Simulation summary

| compound | symmetry | theory | optical dielectric constant | index of refraction | linear birefringence | below-gap reflectance | electronic polarizability [Å³ per formula unit] |
|---|---|---|---|---|---|---|---|
| SrMgNiF6 | P-31c | HSE06 hybrid DFT | 2.04 | 1.43 | 0.010 | 0.031 | 7.62 |